First-principles data

Compound & Symmetry & Theory & Conduction-band effective mass along a [m_0] & Effective electron mass in the c direction [m_0] & Effective electron mass in the b direction [m_0] \\
\hline
Sr$_{2}$InSbTe$_{5}$ & Cmc2$_{1}$ & r2SCAN+rVV10 & 0.14 & 0.27 & 0.57 \\